{"compound": "YZrNi4Al2", "space_group": "P-6m2", "method": "BLYP", "ΔE_f [eV per atom]": -0.67}